hexagonal lanthana, Ni-for-La substitution (Ni_La), charge 0, spin 3/2, about C3v symmetry, nucleus: La with 7 O at 2.34 to 2.74 Å, 3.34 Å from the atom with the most spin, mean of 3 alike; DD-PBE0 on HSE06 geometries (remark: hardly checked against measurements for such a metal; the isotropic part lacks core polarization); ¹³⁹La isotropic hyperfine coupling constant: -1.47 MHz; ¹³⁹La dipolar hyperfine term A_dip (A∥ = A_iso + 2A_dip): 0.33 MHz